Simulation summary

orthorhombic strontium nickel oxide Sr3Ni2O5 (Immm, orthorhombic) by r²SCAN+U -> energy of formation -2.23 eV/atom
tetragonal copper magnesium indium selenide CuMg2InSe4 (I-42m, tetragonal) by DFT (r2SCAN) -> energy of formation -1.00 eV/atom